Q: What does optB88-vdW on rev-vdW-DF2 geometries give for an ordered monolayer of the sulfonic acid C6H6O3S (R-SO3H → RSO3* + H*, R = phenyl, H* on a surface anion) on β-Ga2O3, clean (010) surface (2-molecule cell, 2.91 molecules/nm²) (remark: this kind of calculation missed its lab check; such changes were mostly too negative)?
A: The coating-induced vacuum level shift without band bending is -0.85 eV.

Q: What does r²SCAN+rVV10 on rev-vdW-DF2 geometries give for an ordered monolayer of the amine C8H19N (R-NH2 → RNH2*, R = octyl) on clean ZrN(100) (2-molecule cell, 3.82 molecules/nm²) (remark: this kind of calculation missed its lab check; such changes were mostly too negative)?
A: The work function change upon coating is -1.20 eV.

Task: estimate the BEEF-vdW on rev-vdW-DF2 geometries result for an ordered monolayer of the silanetriol C11H26O4Si (O-H* + R-Si(OH)3 → O-Si(OH)2R* + H2O, R = 11-hydroxyundecyl) on 4H-polytype SiC(0001) with every topmost Si atom bearing one OH (2-molecule cell, 3.49 molecules/nm²) (remark: this kind of calculation missed its lab check; on the hexagonally stacked one of this polytype's two terraces; such changes were mostly too negative; the silanes aren't cross-linked; the uncoated slab has two close forms, which differ in work function).
Answer: coating-induced vacuum level shift without band bending 1.36 eV

Q: What does optB88-vdW on rev-vdW-DF2 geometries give for an ordered monolayer of the carboxylic acid C11H5F17O2 (R-COOH → RCOO* + H*, R = 1H,1H,2H,2H-perfluorodecyl, H* on a surface anion) on bare tetragonal SrTiO3(001), TiO2-ended (1-molecule cell, 3.3 molecules/nm²) (remark: this kind of calculation missed its lab check; such changes were mostly too negative)?
A: The coating-induced vacuum level shift without band bending is 0.88 eV.

Q: What does BEEF-vdW on rev-vdW-DF2 geometries give for an ordered monolayer of the phosphonic acid C7H9O3P (R-PO(OH)2 → RPO3H* + ½ H2, R = benzyl) on (111) face of bare aluminum (2-molecule cell, 4.15 molecules/nm²) (remark: this kind of calculation missed its lab check; such changes were mostly too negative; a thicker slab binds a little more weakly)?
A: The work function change upon coating is -1.55 eV.

Task: estimate the optB88-vdW on rev-vdW-DF2 geometries result for an ordered monolayer of the carboxylic acid C3H6O2 (R-COOH → RCOO* + H*, R = ethyl, H* on a surface anion) on adsorbate-free wurtzite-structure ZnO(10-10) (1-molecule cell, 2.98 molecules/nm²) (remark: this kind of calculation missed its lab check; such changes were mostly too negative).
Answer: coating-induced vacuum level shift without band bending -1.15 eV

Q: What does BEEF-vdW on rev-vdW-DF2 geometries give for an ordered monolayer of the sulfonic acid C4H10O3S (R-SO3H → RSO3* + ½ H2, R = butyl) on (111) face of bare platinum (1-molecule cell, 3.75 molecules/nm²) (remark: this kind of calculation missed its lab check; such changes were mostly too negative)?
A: The work function change upon coating is -0.06 eV.

Q: What does BEEF-vdW on rev-vdW-DF2 geometries give for an ordered monolayer of the alcohol C12H26O (R-OH → RO* + ½ H2, R = dodecyl) on (111) face of bare rhodium (1-molecule cell, 5.36 molecules/nm²) (remark: this kind of calculation missed its lab check; such changes were mostly too negative)?
A: The work function change upon coating is -1.46 eV.

Task: estimate the optB88-vdW on rev-vdW-DF2 geometries result for an ordered monolayer of the aminosilane C10H17NSi (O-H* + R-SiMe2(NMe2) → O-SiMe2R* + HNMe2, R = phenyl) on hydroxylated monoclinic ZrO2(-111), with 4.5 bridging OH per nm² (2.25 molecules per nm², 1 per cell) (remark: this kind of calculation missed its lab check; such changes were mostly too negative).
Answer: coating-induced vacuum level shift without band bending -0.47 eV

Q: What does r²SCAN+rVV10 on rev-vdW-DF2 geometries give for an ordered monolayer of the alkyne C10H18 (R-C≡CH → RCC* + ½ H2, R = octyl) on (111) face of bare nickel (1-molecule cell, 4.81 molecules/nm²) (remark: this kind of calculation missed its lab check; such changes were mostly too negative)?
A: The work function change upon coating is -1.27 eV.

Task: estimate the optB88-vdW on rev-vdW-DF2 geometries result for an ordered monolayer of the amine C8H19N (R-NH2 → RNH2*, R = octyl) on bare TiC(100) (5.36 molecules per nm², 1 per cell) (remark: this kind of calculation missed its lab check; such changes were mostly too negative; noisy by about 0.05 eV).
Answer: work function change upon coating -2.59 eV

Q: What does r²SCAN+rVV10 on rev-vdW-DF2 geometries give for an ordered monolayer of the thiol C11H24OS (R-SH → RS* + ½ H2, R = 11-hydroxyundecyl) on bare Ta(110) (4.35 molecules per nm², 1 per cell) (remark: this kind of calculation missed its lab check; such changes were mostly too negative; its size may be too small, as electrons may leak into the layer)?
A: The work function change upon coating is -3.41 eV.

Task: estimate the BEEF-vdW on rev-vdW-DF2 geometries result for an ordered monolayer of the thiol C11H25NS (R-SH → RS* + H*, R = 11-aminoundecyl, H* on a surface anion) on bare monoclinic WO3(001) substrate (1-molecule cell, 1.84 molecules/nm²) (remark: this kind of calculation missed its lab check; such changes were mostly too negative; protons moved, so the layer isn't quite the equation's product).
Answer: coating-induced vacuum level shift without band bending -1.59 eV

Q: What does rev-vdW-DF2 give for an ordered monolayer of the amine C8H19N (R-NH2 → RNH2*, R = octyl) on (110) face of bare copper (1-molecule cell, 3.72 molecules/nm²) (remark: this kind of calculation missed its lab check; such changes were mostly too negative; a thicker slab binds a little more weakly)?
A: The work function change upon coating is -2.09 eV.

Task: estimate the r²SCAN+rVV10 on rev-vdW-DF2 geometries result for an ordered monolayer of the phosphonic acid C7H9O3P (R-PO(OH)2 → RPO3H* + ½ H2, R = benzyl) on (110) face of bare molybdenum (2-molecule cell, 4.77 molecules/nm²) (remark: this kind of calculation missed its lab check; such changes were mostly too negative).
Answer: work function change upon coating -2.39 eV

Task: estimate the BEEF-vdW on rev-vdW-DF2 geometries result for an ordered monolayer of the thiol C11H24OS (R-SH → RS* + H*, R = 11-hydroxyundecyl, H* on a surface anion) on clean GaN(10-10) (1-molecule cell, 3.04 molecules/nm²) (remark: this kind of calculation missed its lab check; such changes were mostly too negative).
Answer: coating-induced vacuum level shift without band bending -0.44 eV